formula	system	functional	remark	built-in voltage Vbi (top minus bottom electron barrier, D = 0) [V]
MFM capacitor at V = 0 (film: Pca21 Hf₀.₅Zr₀.₅O₂ (001), both electrodes: Mo (110))	8 cation layers thick, ordered cation sublattice, bcc Mo matched to the film's in-plane cell, single-domain model with abrupt interfaces, polarization taken relative to cubic fluorite, Ti-substituted first electrode plane at the top interface	LDA on r2SCAN+rVV10 geometries	not checked against measurements; a band edge is near the Fermi level in r2SCAN+rVV10, so carriers may spill into the film; electrons in the film probably pin an interface's barrier; such voltages were far off in lab checks, mostly with the wrong sign	-0.76
(0001)-oriented wurtzite Al₀.₆₇Sc₀.₃₃N between shorted (111)-oriented platinum electrodes	8 cation planes thick, ordered alloy with zigzag chains of the rarer cation, fcc Pt strained to fit the film, abrupt single-domain model, with Al in place of the metal of the electrode's first plane at its top interface	r2SCAN+rVV10	not checked against measurements; an electrode reconstructed; such voltages were far off in lab checks, mostly with the wrong sign	-0.21